Task: estimate the PBEsol result for ordered PbSe₀.₃₇₅Te₀.₅S₀.₁₂₅ (space group Pm, no. 6).
Answer: formation enthalpy -0.43 eV per atom